First-principles data

BaSrRhGe (space group R3m) | PBEsol | elastic modulus C13: 6.02 GPa | elastic modulus C33: 25.64 GPa | elastic modulus C44: 2.70 GPa | ħω_p (directional average): 3.109 eV | unscreened plasma energy in the basal plane: 3.718 eV | Drude plasma energy ħω_p along the c axis: 1.159 eV
KBe4As3 (space group P4/mmm) | PBEsol | elastic modulus C13: 20.16 GPa | elastic modulus C33: 71.60 GPa | elastic modulus C44: 22.44 GPa | Poisson's ratio (Voigt–Reuss–Hill average): 0.236 | vL (polycrystal): 4.938 km/s | S-wave velocity of the polycrystalline material: 2.902 km/s
chalcopyrite BeGeN2 | PBEsol | elastic modulus C13: 140.0 GPa | elastic modulus C33: 343.6 GPa | elastic modulus C44: 196.6 GPa | Poisson's ratio (Voigt–Reuss–Hill average): 0.210 | vL (polycrystal): 8.951 km/s | S-wave velocity of the polycrystalline material: 5.422 km/s
Be2MgCdSe4 (space group I-4) | HISS | elastic modulus C13: 52.11 GPa | elastic modulus C33: 82.56 GPa | elastic modulus C44: 43.16 GPa | Poisson's ratio (Voigt–Reuss–Hill average): 0.291 | vL (polycrystal): 4.903 km/s | S-wave velocity of the polycrystalline material: 2.662 km/s
Na2InBiI6 (space group R3) | PBEsol | elastic modulus C13: 12.36 GPa | elastic modulus C33: 20.15 GPa | elastic modulus C44: 6.64 GPa | Poisson's ratio (Voigt–Reuss–Hill average): 0.362 | vL (polycrystal): 2.070 km/s | S-wave velocity of the polycrystalline material: 0.963 km/s
SrNiCuAl (space group R3m) | PBEsol | elastic modulus C13: 22.78 GPa | elastic modulus C33: 94.91 GPa | elastic modulus C44: 16.17 GPa | ħω_p (directional average): 5.379 eV | unscreened plasma energy in the basal plane: 6.226 eV | direction-averaged ρλ: 11.39 10⁻¹⁶ Ω m²
Li2RaPbSe4 (space group I-42m) | HISS | elastic modulus C13: 22.55 GPa | elastic modulus C33: 41.05 GPa | elastic modulus C44: 16.38 GPa | Poisson's ratio (Voigt–Reuss–Hill average): 0.288 | vL (polycrystal): 3.149 km/s | S-wave velocity of the polycrystalline material: 1.717 km/s
ZrRu2Zn (space group P4/mmm) | HSE06 | elastic modulus C13: 141.7 GPa | elastic modulus C33: 312.5 GPa | elastic modulus C44: 95.31 GPa | Poisson's ratio (Voigt–Reuss–Hill average): 0.308 | vL (polycrystal): 5.618 km/s | S-wave velocity of the polycrystalline material: 2.960 km/s
RbLiCaTe2 (space group I-4m2) | PBEsol | elastic modulus C13: 8.09 GPa | elastic modulus C33: 25.28 GPa | elastic modulus C44: 2.10 GPa | Poisson's ratio (Voigt–Reuss–Hill average): 0.340
In2S2Te (space group I41md) | r²SCAN | elastic modulus C13: 10.06 GPa | elastic modulus C33: 34.14 GPa | elastic modulus C44: 13.45 GPa | Poisson's ratio (Voigt–Reuss–Hill average): 0.227 | vL (polycrystal): 2.850 km/s | S-wave velocity of the polycrystalline material: 1.694 km/s
YInCO (space group R-3m) | HSE12 | elastic modulus C13: 83.95 GPa | elastic modulus C33: 233.5 GPa | elastic modulus C44: 64.43 GPa | Poisson's ratio (Voigt–Reuss–Hill average): 0.257 | vL (polycrystal): 6.379 km/s | S-wave velocity of the polycrystalline material: 3.646 km/s
Zn6SeTe5 (space group P3m1) | PBEsol | elastic modulus C13: 28.68 GPa | elastic modulus C33: 103.2 GPa | elastic modulus C44: 19.89 GPa | Poisson's ratio (Voigt–Reuss–Hill average): 0.299 | vL (polycrystal): 3.839 km/s | S-wave velocity of the polycrystalline material: 2.056 km/s